First-principles data

With HSE, we obtain for delta-ZnCl2 a calculated minimum direct energy gap of 5.48 eV.

Calculations on OsIrB2 [P-6m2, hexagonal] with r²SCAN yield a net magnetization of 0.00 μ_B/atom.

When GaSe (phase not stated) is measured, the electronic permittivity is 7 (single crystal, optical dielectric constant). With r²SCAN+rVV10 with independent particles and HSE06's gap, we obtain for GaSe [C2/m] an IPA optical dielectric constant of 7.21, a spread in the absorption edge across light polarizations of 0.86 eV, a theoretical maximum solar cell efficiency for a film 500 nm thick of 14.7 % and an absorption coefficient at 589 nm of 0.00 per μm.

With r²SCAN, we obtain for Rb2Te [P6_3/mmc, hexagonal] a formation energy of -1.18 eV/atom.